Compound & Space group & Functional & Result \\
\hline
monoclinic Au₂Zn₄Ga & C2/m & r²SCAN & interband ε2 at 0.5 eV 58; interband ε2 at 0.75 eV 65; interband ε2 at 1 eV 46; interband ε2 at 1.25 eV 40; interband ε2 at 1.5 eV 32; interband ε2 at 2 eV 30 \\
orthorhombic RhZnIn & Cmcm & r²SCAN & interband ε2 at 3 eV 12; interband ε2 at 5 eV 10 \\
rhombohedral BaCaZn₁₇ & R3m & r²SCAN & interband ε2 at 3 eV 13; interband ε2 at 5 eV 3.7 \\
orthorhombic CaAg₂ & Imma & r²SCAN & interband ε2 at 0.5 eV 65; interband ε2 at 0.75 eV 27; interband ε2 at 1 eV 16; interband ε2 at 1.25 eV 18; interband ε2 at 1.5 eV 21; interband ε2 at 2 eV 13 \\